First-principles data

single gas-phase pair of neutral Hf and Hg atoms, lowest-energy state found, ratio of the interatomic potential to the unscreened nuclear repulsion by scalar-relativistic r2SCAN (remark: not checked against measurements; lacks spin-orbit coupling, which matters here) → screening function Φ(R = 1.8 Å) 0.000240, screening function Φ(R = 2 Å) 0.000116, screening function Φ(R = 2.2 Å) 4.78e-05, screening function Φ(R = 2.4 Å) 1.23e-05, screening function Φ(R = 2.6 Å) -4.63e-06, screening function Φ(R = 2.8 Å) -1.14e-05
bare m-HfO2(-111) surface, C atom (bonded to 3 H and Si; one of 3 alike) of intact adsorbed SiHMe3, at a coverage of 0.76/nm² by PBEsol ΔSCF on r2SCAN+rVV10 geometries (remark: its lab check passed, but had no case like this) → E_B(C 1s) (adsorbate-free surface E_vac = 0, calibrated to one experimental line) 289.76 eV
the reaction HI* → H* + I* on Ru(0001) precovered with 2.9 CH2CHCH2 per nm², 1.02 nm² cell by RPBE//rev-vdW-DF2 (remark: any barrier to entering the layer is left out) → E_a,app (from the gas-phase reactant) 0.24 eV
bare In0.5Ga0.5As(110) following chlorine adsorption, 5.5 × 10¹⁴ cm⁻² Cl added, reaction HCl(g) → Cl(surface) + 1/2 H2(g), surface unit cell of 1.46 nm² by RPBE//r2SCAN+rVV10 (remark: r2SCAN+rVV10 missed its lab check on metals; a rebuilt layer, which a real surface needn't reach; the alloy is an ordered stand-in) → ΔE_r averaged over coverage from 0 to this value -0.61 eV
hafnon (HfSiO4), hydrogen–yttrium defect pair (H_i–Y_Hf), charge +1, spin 1/2, about C1 symmetry, nucleus: O with 1 Si at 1.60 Å and 2 Hf at 2.12 to 2.26 Å, 2.63 Å from the atom with the most spin by PBEsol on HSE06 geometries (remark: the sign means little, as η is near 1) → quadrupolar coupling constant χ of oxygen-17 -1.88 MHz
corundum (Al2O3), oxygen–lanthanum defect pair (O_i–La_Al), charge +2, spin 1, about C1 symmetry, nucleus: Al with 5 O at 1.78 to 2.02 Å, 2.26 Å from the atom with the most spin by PBEsol on HSE06 geometries → aluminum-27 nuclear quadrupole coupling eQV_zz/h -8.51 MHz, site spin magnetisation (Voronoi-cell integration) -0.002 electrons
amorphous In-Ga oxide (In:Ga = 1:1), O atom (bonded to 1 In and 2 Ga; 1.81 Å from the defect) at an O vacancy (charge 0; the missing O was bonded to 1 In and 2 Ga; nearest metals Ga at 1.4 Å, In at 1.9 Å, Ga at 2.2 Å, In at 3.6 Å and Ga at 3.7 Å) by LAK on r2SCAN geometries (remark: such values missed their lab check; a learned potential made the glass) → electric quadrupole coupling constant C_Q of the O-17 nucleus 4.53 MHz
non-crystalline Ga-Zn oxide of metal composition Ga:Zn = 2:1, O atom (bonded to 3 Ga at 1.89 to 1.97 Å), defect-free, melt-quenched sample 5 by HSE06 on r2SCAN geometries (remark: such values missed their lab check; a learned potential made the glass) → electric quadrupole coupling constant C_Q of the O-17 nucleus 6.20 MHz
SiH2Cl2* dissociation into SiH2Cl* and Cl* on Si-terminated NiSi2(111) with 15.6 preadsorbed Ni atoms per nm², 1.15 nm² surface supercell by rev-vdW-DF2 → length of the breaking Si-Cl bond in the transition state 2.65 angstrom, absolute value of the transition-state imaginary frequency, frozen slab 117 cm⁻¹, net atomic Bader charges summed over the adsorbate in the transition state -0.35 e, zero-point energy correction to the forward activation energy -0.02 eV
a free-standing (001) film of 2 cation layers cut from α-PbO2-type (Pbcn) SnO2, indexed on a 4.7 × 5.7 × 5.2 Å cell, bare by one-shot HSE06 on r2SCAN+rVV10 orbitals and geometries (remark: not checked against measurements; the film left that phase as it relaxed, and what it became depends on the search) → surface excess energy per unit area relative to the parent crystal, averaged over both sides 1.448 J/m2, energy above the bulk P42/mnm rutile phase 1283.2 meV per cation
rock salt ZnO with Na on 8.33% of the cation sites and Y on 8.33% of the cation sites, stress-free, one quasi-random Zn40Na4Y4O48 cell by PBEsol (remark: not checked against measurements) → a-axis lattice constant 4.343 angstrom
CuAl2 in I4/mcm, randomly placed Ru atoms on Cu sites, 11.9 per 100 lattice sites, or 36% of the Cu sites, atoms at rest, averaged over directions by PBEsol + Kubo-Greenwood → residual resistivity ρ_0 55.3 μΩ·cm, concentration-normalised residual resistivity of the defects 4.6 μΩ cm per % of sites
β-Ga2O3, vacancy–calcium defect pair (V_O–Ca_Ga), O site with 3 Ga neighbours at a mean 1.91 Å and Ga site with 6 O neighbours at a mean 2.00 Å, magnetic moment 1 μ_B at q = 0 and 0 μ_B at q = -1, metastable configuration at q = -1 by HISS (remark: one charge is never the lowest (negative U); such values missed their lab check) → Franck–Condon relaxation energy in charge state 0 after a vertical transition from charge state -1 1.58 eV, electron–phonon coupling strength (Huang–Rhys factor) in charge state 0, from the geometry of charge state -1 58, ħΩ (charge 0, 0/-1 configuration coordinate) 24 meV, Franck–Condon relaxation energy in charge state -1 after a vertical transition from charge state 0 1.32 eV, electron–phonon coupling strength (Huang–Rhys factor) in charge state -1, from the geometry of charge state 0 49, ħΩ (charge -1, 0/-1 configuration coordinate) 23 meV
BeTe in No. 216, tensile loading in the [100] direction, uniaxial stress state by RPBE (remark: the same calculation in r2SCAN missed its lab check; in r2SCAN an instability sets in before the peak) → ideal tensile strength (first maximum of the true stress) 22.4 GPa
C2H5 adsorbed on Al-terminated Al3Ti(110) precovered with 10.7 C per nm², 1.4 nm² cell by rev-vdW-DF2 (remark: this method missed its lab check on clean surfaces; the surface itself rearranges; the layer rearranges into a lower form than its reference; the layer has a lower arrangement that the search missed; may include a further rebuilding of the surface) → formation energy referenced to gas-phase CH4 and H2 0.19 eV, weakening of adsorption relative to the clean surface (positive if weaker) -1.00 eV
bare Si0.5Ge0.5(100), with buckled dimers (p(2×2)), C atom (bonded to H and 2 C) of intact adsorbed acetylacetone (enol), coverage 0.82 per nm² by r2SCAN ΔSCF on r2SCAN+rVV10 geometries (remark: not checked against measurements; one random arrangement of the alloy) → BE(C 1s) − BE(C 1s of C bonded to H and 2 C in Hacac gas) -1.20 eV, initial-state part of the C 1s shift (relative to C bonded to H and 2 C in gaseous Hacac) 0.69 eV, final-state (screening) part of the C 1s shift (relative to C bonded to H and 2 C in gaseous Hacac) -1.89 eV
GaP(110), otherwise clean, reaction H2(g) + CH3* → H* + CH4(g) (exchange with a surface group; the molecule's H atom bonds to the surface group's C atom, and the rest of the molecule stays on the surface) at a surface Ga atom, a neighbouring P is H-terminated, 1.25 nm² supercell by transition-state theory on rev-vdW-DF2//r2SCAN+rVV10 (remark: not checked against measurements) → log_10 r for barrier crossing from the gas phase (r in s⁻¹ per unoccupied site, p = 1 Torr, T = 400 °C) -6.1, log_10 r for barrier crossing from the gas phase (r in s⁻¹ per unoccupied site, p = 1 Torr, T = 550 °C) -4.5, log_10 r for barrier crossing from the gas phase (r in s⁻¹ per unoccupied site, p = 1 Torr, T = 700 °C) -3.3
decomposition of surface-bound CH3CH2OH to surface-bound CH3CHOH and H on Mo(110) with 10.7 coadsorbed O atoms per nm², 1.12 nm² surface supercell by harmonic transition-state theory on r2SCAN+rVV10//rev-vdW-DF2 (remark: the same calculation in rev-vdW-DF2 missed its lab check on clean surfaces' barriers; the layer has a lower arrangement that the search missed) → log10 of the forward rate coefficient in s⁻¹ at 200 °C 0.1, log10 of the forward rate coefficient in s⁻¹ at 300 °C 2.2, log10 of the forward rate coefficient in s⁻¹ at 400 °C 3.7
bare ZrN(100), ordered monolayer of the phosphonic acid C12H27O3P (R-PO(OH)2 → RPO3H* + ½ H2, R = dodecyl), 3.82 molecules per nm², 2 per cell by r2SCAN+rVV10 on rev-vdW-DF2 geometries (remark: not checked against measurements) → SAM formation energy per molecule vs the unfunctionalized surface and gas-phase precursor (negative if exothermic) -5.13 eV, work function Φ of the uncoated substrate 2.28 eV
amorphous In-Ga-Zn oxide (In:Ga:Zn = 2:3:1), Ga atom (bonded to 4 O; 3.99 Å from the defect) at an O vacancy holding one H (charge +1; as H on metal; the missing O was bonded to 1 In, 2 Ga and 1 Zn; nearest metals Ga at 2.0 Å, Zn at 2.1 Å, In at 2.3 Å, Ga at 2.4 Å and Ga at 3.4 Å) by r2SCAN (remark: not checked against measurements; a learned potential made the glass; includes a lasting rearrangement of the glass; without the cell's charged background, about 0.2 eV higher per unit of positive charge; with the core hole its sign may differ) → ΔE_B(Ga 1s, initial state) with respect to the pristine-film Ga average -0.49 eV, initial-state contribution to the Ga 1s binding energy shift, referenced to the same atom with no defect present 0.09 eV
gas-phase oxidative addition of HF to RhCl(CO)2 to form RhHClF(CO)2 by r2SCAN-D4//ωB97X-D3(BJ) (remark: the same calculation in ωB97M-V missed its lab check on activation energies) → activation enthalpy at 298 K relative to the separated reactants on the singlet surface 26.7 kJ mol⁻¹
interstitial B at the metastable form of the coincidence interface of C54 TiSi2(001) with N-terminated TiN(111), a single solute atom per 1.38 nm², 7:19 in-plane cell ratio, misoriented by 4.2°, TiN strained -3.1%/-3.6%, shortest axis taken as a and longest as c by r2SCAN (remark: not checked against measurements; an idealized interface, with no sites tried inside the TiN; the clean interface may be only metastable; the fracture surfaces are metastable; may depend strongly on the coverage; the host has moments that may be an artifact; the conductor would break within itself first) → interstitial-solute segregation energy to the TiSi2 fracture surface from bulk TiSi2 (negative for favorable segregation) -1.45 eV
In2O3 with an amorphous structure, O atom (bonded to 3 In; 2.79 Å from the defect) at interstitial H (charge +1; as a hydroxyl; nearest metals In at 2.7 Å, In at 2.7 Å, In at 2.7 Å, In at 3.2 Å and In at 3.8 Å) by r2SCAN (remark: not checked against measurements; a learned potential made the glass; the structure isn't a minimum in HSE06; without the cell's charged background, about 0.2 eV higher per unit of positive charge; with the core hole its sign may differ) → ΔE_B(O 1s, initial state) with respect to the pristine-film O average 0.32 eV, initial-state contribution to the O 1s binding energy shift, referenced to the same atom with no defect present 0.15 eV
O vacancy near the SiO2/Al0.25Ga0.75N interface, polar faces of Al0.25Ga0.75N, a-SiO2/Al0.25Ga0.75N(000-1) N-face, interface 2, 2.7 Å into the a-SiO2, site bonded to 2 Si, E_F = E_VBM(Al0.25Ga0.75N), O2 molecule reference by HISS (remark: one site in one model; not converged with the cell's size; not checked against measurements) → E_form(q = +1) 3.01 eV